C21H16O2S [P1] was studied in r2SCAN+rVV10, where its avg. Bader charge (C) equals 0.06 e, its avg. Bader charge (H) equals 0.06 e, its avg. Bader charge (O) equals -1.16 e and its avg. Bader charge (S) equals 0.06 e.